DFT results

[r2SCAN with semicore states] amorphous InGaZnO4 of low density (5.24 g/cm³), Ga atom (bonded to 4 O at 1.85 to 1.97 Å), defect-free, quenched sample 1 (remark: such values missed their lab check; a learned potential made the glass): ⁷¹Ga C_Q = -23.9 MHz
[LAK on r2SCAN geometries] amorphous Ga2O3, Ga atom (bonded to 4 O; 3.39 Å from the defect) at interstitial H (charge +1; as a hydroxyl; nearest metals Ga at 2.4 Å, Ga at 2.6 Å, Ga at 2.6 Å, Ga at 3.1 Å and Ga at 3.4 Å) (remark: such values missed their lab check; a learned potential made the glass; includes a lasting rearrangement of the glass): ⁷¹Ga C_Q = 27.3 MHz